Calculated properties

BiYTe3 [P21/m], at 300 K by r2SCAN+rVV10 -> median mean free path of heat-carrying phonons 44 nm, median speed of heat-carrying phonons 1.4 km s⁻¹, median lifetime of heat-carrying phonons 32 ps
MgZnMn2O6 [R3], at 300 K by r2SCAN+U -> median mean free path of heat-carrying phonons 85 nm, median speed of heat-carrying phonons 4.2 km s⁻¹, median lifetime of heat-carrying phonons 18 ps
Bi2Ni4Zr2HfSb2 [I-42m], at 600 K by r2SCAN -> median mean free path of heat-carrying phonons 39 nm, median speed of heat-carrying phonons 2.4 km s⁻¹, median lifetime of heat-carrying phonons 12 ps
Zn4TeSe3 [R3m], at 300 K by r2SCAN+rVV10 -> median mean free path of heat-carrying phonons 130 nm, median speed of heat-carrying phonons 2.1 km s⁻¹, median lifetime of heat-carrying phonons 54 ps
CrCaP2O7 [P-1], at 300 K by r2SCAN+U -> median mean free path of heat-carrying phonons 16 nm, median speed of heat-carrying phonons 3.2 km s⁻¹, median lifetime of heat-carrying phonons 4.5 ps
ScAlO3 perovskite [Pnma], at 600 K by r2SCAN -> median mean free path of heat-carrying phonons 15 nm, median speed of heat-carrying phonons 4.9 km s⁻¹, median lifetime of heat-carrying phonons 2.4 ps
VAlO3 [P21/m], at 300 K by r2SCAN+U -> median mean free path of heat-carrying phonons 62 nm, median speed of heat-carrying phonons 4.3 km s⁻¹, median lifetime of heat-carrying phonons 12 ps
V3Sn [Pm-3n], at 600 K by r2SCAN -> median mean free path of heat-carrying phonons 32 nm, median speed of heat-carrying phonons 2.7 km s⁻¹, median lifetime of heat-carrying phonons 11 ps
MoAlInO6 [P42nm], at 600 K by r2SCAN -> median mean free path of heat-carrying phonons 9.7 nm, median speed of heat-carrying phonons 3.4 km s⁻¹, median lifetime of heat-carrying phonons 2.7 ps
RuLaBa2O6 [C2/m], at 300 K by r2SCAN -> median mean free path of heat-carrying phonons 2.4 nm, median speed of heat-carrying phonons 2.0 km s⁻¹, median lifetime of heat-carrying phonons 1.4 ps
AlSb [P42/mnm], at 600 K by r2SCAN+rVV10 -> median mean free path of heat-carrying phonons 41 nm, median speed of heat-carrying phonons 2.1 km s⁻¹, median lifetime of heat-carrying phonons 16 ps
WLiNa3O5 [P-1], at 300 K by r2SCAN -> median mean free path of heat-carrying phonons 19 nm, median speed of heat-carrying phonons 2.9 km s⁻¹, median lifetime of heat-carrying phonons 6.4 ps